DFT results

A Ti atom (bonded to 4 Cl, and to O of the surface) of intact adsorbed TiCl4 on hydroxylated anatase TiO2(001) surface (4.7 terminal OH/nm²) (θ = 0.78 nm⁻²) was studied in r2SCAN+rVV10 (remark: the real surface's full reconstruction is left out; a bond of the surface opens), where its shortest bond length Ti-Cl equals 2.25 Å, its longest bond length Ti-Cl equals 2.37 Å, its bond length Ti-O (to the surface) equals 1.75 Å and its height above the adsorbate-free surface's top heavy atom equals 1.0 Å.